Relaxed structures from a DFT study of the recoil ejection of I from the surface of Si(100)-(2×1), with one H on each dimer atom, then modified (H replaced by I: 3.4 per nm²)

They can include metastable forms, forms that only their symmetry keeps from distorting, and reference structures, such as a clean host or a free molecule. Many lattices were held, and may come from another functional. Learned potentials proposed many of the starting structures, and made any amorphous part.

A slab (20 H, 4 I and 56 Si atoms), relaxed in r2SCAN with the first 32 atoms held:
80
Lattice="10.8715 0 0 0 10.8715 0 0 0 25.2" pbc="T T F"
H 0.806 0.806 2.006
H 6.239 0.804 2
H 1.912 1.912 2.006
H 7.35 1.914 2
H 3.524 3.524 2.006
H 8.957 3.522 2
H 4.63 4.63 2.006
H 10.068 4.632 2
H 0.804 6.239 2
H 6.242 6.242 2.006
H 7.348 7.348 2.006
H 1.914 7.35 2
H 3.522 8.957 2
H 8.959 8.959 2.006
H 4.632 10.068 2
H 10.066 10.066 2.006
Si 0 0 2.928
Si 5.436 0 2.928
Si 2.718 2.718 2.928
Si 8.154 2.718 2.928
Si 0 5.436 2.928
Si 5.436 5.436 2.928
Si 2.718 8.154 2.928
Si 8.154 8.154 2.928
Si 4.077 1.359 4.287
Si 9.513 1.359 4.287
Si 1.359 4.077 4.287
Si 6.795 4.077 4.287
Si 4.077 6.795 4.287
Si 9.513 6.795 4.287
Si 1.359 9.513 4.287
Si 6.795 9.513 4.287
Si 8.131 0.023 5.64
Si 5.459 2.695 5.643
Si 10.848 2.741 5.643
Si 8.176 5.413 5.641
Si 2.695 5.459 5.64
Si 0.023 8.131 5.643
Si 5.412 8.177 5.643
Si 2.74 10.849 5.641
Si 1.36 1.359 6.915
Si 4.075 4.078 6.915
Si 6.796 6.795 6.914
Si 9.511 9.513 6.915
Si 6.797 1.358 7.083
Si 9.511 4.079 7.084
Si 1.361 6.793 7.083
Si 4.075 9.515 7.083
Si 0 0.001 8.231
Si 2.718 2.719 8.233
Si 5.436 5.436 8.23
Si 8.154 8.154 8.232
Si 5.436 0.001 8.484
Si 8.154 2.718 8.484
Si 0 5.436 8.485
Si 2.718 8.154 8.483
Si 9.598 1.293 9.724
Si 4.011 1.446 9.722
Si 1.425 3.992 9.725
Si 6.709 4.144 9.722
Si 4.162 6.73 9.721
Si 9.447 6.881 9.723
Si 6.86 9.428 9.722
Si 1.273 9.579 9.722
Si 2.211 0.507 10.913
Si 3.228 4.93 10.914
Si 7.644 5.946 10.913
Si 8.662 10.364 10.914
Si 0.505 2.213 10.966
Si 4.932 3.223 10.964
Si 5.939 7.651 10.964
Si 10.368 8.658 10.964
H 0.145 2.573 12.363
H 5.293 2.862 12.36
H 5.579 8.011 12.36
H 10.729 8.298 12.361
I 7.963 0.187 13.183
I 8.332 5.251 13.185
I 2.542 5.635 13.183
I 2.913 10.672 13.177
